r2SCAN+rVV10 run on fluorinated TiO₂ anatase (101), 5.2 terminal and 5.2 bridging F atoms per nm², etch step *TiF + HCl(g) → *TiF-Cl + H (on 1 O), where Cl is shared with Ti (HCl splitting its H-Cl bond), at a site with one Ti that starts bonded to O at 1.86, O at 1.93, O at 1.93, O at 1.96, O at 2.00 and F at 1.98 Å, 1.16 nm² cell finished: Ti-Cl distance at the transition state (a bond that the reaction forms) = 3.04 Å, scissile Cl–H bond length in the transition structure = 1.61 Å, lower-bound value of the transition structure's imaginary frequency = 1015 cm^-1